Simulation summary

Formula, Symmetry, Theory, Result
Pd₂CuGa₆, "P3̄m1, No. 164", DFT-r2SCAN, Im ε_inter at ħω = 0.5 eV 124; Im ε_inter at ħω = 0.75 eV 53; Im ε_inter at ħω = 1 eV 34; Im ε_inter at ħω = 1.25 eV 22; Im ε_inter at ħω = 1.5 eV 15; Im ε_inter at ħω = 2 eV 13
PtTi₃Te₆, "R3̄, No. 148", DFT-r2SCAN, Im ε_inter at ħω = 3 eV 12; Im ε_inter at ħω = 5 eV 8.3
BaIrCuGa₂, "P4/mmm, No. 123", DFT-r2SCAN, Im ε_inter at ħω = 3 eV 16; Im ε_inter at ħω = 5 eV 9.9
ThCr2Si2-type SrRh₂As₂, -, DFT-r2SCAN, Im ε_inter at ħω = 3 eV 9.8; Im ε_inter at ħω = 5 eV 6.8